Calculated properties

O6 Sc1 Sr2 Ti1 [C2/m, #12], neutral O self-interstitial, simulation box of 30 atoms; WC; DOS within ~0.4 eV of E_F 0.413 states/eV per atom; total spin moment per cell 0.002 μB; largest atomic spin magnetic moment 0.000 μB